Simulation summary

Formula & Case & Method & Remark & Total energy of the two-hydroxyl configuration minus that of the molecular configuration [eV] \\
\hline
single water molecule introduced into a-Ga$_2$O$_3$ (remaining whole or reacting to form two -OH groups) & at a site beside a void where it rests at charge 0 as two hydroxyls, with O bonded to Ga at 1.89 Å, Ga at 2.10 Å, and O bonded to Ga at 1.87 Å, Ga at 1.90 Å & hybrid DFT (HSE06) & a learned potential made the glass; not checked against measurements, and a related check on crystals missed; one site in one model; includes a lasting rearrangement of the glass & -0.66 \\